{"compound": "magnesium pyrovanadate", "space_group": "C2/m, #12", "method": "SevenNet-0 (machine-learned potential)", "lowest ω_opt(Γ) (< 0 if imaginary) [1/cm]": 65.50}
{"compound": "Cu8Rh(110) slab", "space_group": "I4/mmm, #139", "system": "slab thickness = 16.1 Å", "method": "DFT-LDA", "electronic DOS in a window of about ±0.2 eV centered on the Fermi energy [states/eV per atom]": 0.433}